Calculated properties

compound, symmetry, system, method, remark, result
NiSi2, Fm-3m, In on Si's site, optB86b-vdW on r2SCAN geometries, not checked against measurements, solution energy (against bulk In and bulk Si) 0.85 eV
ruthenium interstitial in amorphous TiSi2O6, -, "charge 0, mean over cells' lowest sites", DFT (r2SCAN), not checked against measurements; a learned potential made the glass, solution energy (against bulk Ru) 3.33 eV; solution energy (against a free Ru atom) -2.95 eV
tantalum nitride, P-6m2, "sulfur trapped by the tantalum vacancy, S next to 2 N, including the vacancy's formation, S taken from H2S with release of H2, removed Ta referred to the pure element", DFT (r2SCAN), not checked against measurements, solution energy (without zero-point energy) 6.68 eV; solution energy (with zero-point energy) 6.60 eV
iridium oxide, P42/mnm, "Pd_Ir center, rich limits set by the pure elements or spontaneous vacancies, ignoring other compounds", optB86b-vdW on r2SCAN geometries, not checked against measurements, "solution energy (Ir-rich, Pd from bulk Pd) 1.35 eV; solution energy (O-rich, Pd from bulk Pd) -1.49 eV"
an extra Y atom in amorphous La2O3, -, "charge +3, Fermi level at mid-gap, mean over cells' lowest sites", HSE06 on r2SCAN geometries, not checked against measurements; a learned potential made the glass; the glass settled further in some cells, solution energy (against a free Y atom) -11.32 eV
cobalt disilicide, Fm-3m, "La_Si center, rich limits set by the pure elements or spontaneous vacancies, ignoring other compounds", PBEsol on r2SCAN geometries, not checked against measurements, "solution energy (Co-rich, La from bulk La) 2.36 eV; solution energy (Si-rich, La from bulk La) 3.23 eV"
trinickel silicide, Pm-3m, "Ca_Ni center, rich limits set by the pure elements or spontaneous vacancies, ignoring other compounds", RPBE on r2SCAN geometries, not checked against measurements, "solution energy (Ni-rich, Ca from bulk Ca) 2.87 eV; solution energy (Si-rich, Ca from bulk Ca) 2.30 eV"
tungsten disilicide, I4/mmm, "phosphorus trapped by the tungsten vacancy, P next to 7 Si and 1 W, including the vacancy's formation, P taken from P2 gas, removed W referred to the pure element", DFT (r2SCAN), not checked against measurements; vacancy energies converge slowly with the cell's size in this crystal, solution energy (without zero-point energy) 4.47 eV; solution energy (with zero-point energy) 4.50 eV
amorphous TiSi2O6, -, "one H2O molecule, at one cell's lowest site, centred 2.32 Å from the nearest atom of the undisturbed glass, closest contact H to O 1.58 Å", r2SCAN+rVV10, not checked against measurements; a learned potential made the glass, "solution energy (from the free gas, negative if bound) -1.13 eV; zero-point correction to the solution energy 0.13 eV"
an extra Co atom in amorphous Ta3N5, -, "charge +2, Fermi level at mid-gap, mean over cells' lowest sites", HSE06 on r2SCAN geometries, not checked against measurements; a learned potential made the glass; the glass settled further in some cells, solution energy (against a free Co atom) -5.06 eV
Ta5N6, P63/mcm, "Ru_Ta center, the lowest of the inequivalent sites", DFT (r2SCAN), not checked against measurements; the ideal crystal is unstable in this method, solution energy (against bulk Ru and bulk Ta) 2.47 eV
Ti2CN, I41/amd, "Ca_Ti center, an ordered alloy", DFT (r2SCAN), not checked against measurements, solution energy (against bulk Ca and bulk Ti) 3.57 eV
W, Pm-3n, "Ge on W's site, the lowest of the inequivalent sites", optB86b-vdW on r2SCAN geometries, not checked against measurements, solution energy (against bulk Ge) 0.84 eV
Mo2N, I41/amd, interstitial Sb, PBEsol on r2SCAN geometries, "not checked against measurements; the host's order may not be its lowest; the perfect host can distort, which makes this less sure", solution energy (against bulk Sb) 7.22 eV
Ta4N5, I4/m, "Zn_N center, the lowest of the inequivalent sites, rich limits set by the pure elements or spontaneous vacancies, ignoring other compounds", optB86b-vdW on r2SCAN geometries, not checked against measurements, "solution energy (Ta-rich, Zn from bulk Zn) 1.82 eV; solution energy (N-rich, Zn from bulk Zn) 3.86 eV"
Ge atom inserted into amorphous SiOCN containing 11% H, -, "charge 0, mean over cells' lowest sites", DD-PBE0 on r2SCAN geometries, not checked against measurements; the glass is a bond-switching model, solution energy (against a free Ge atom) -2.16 eV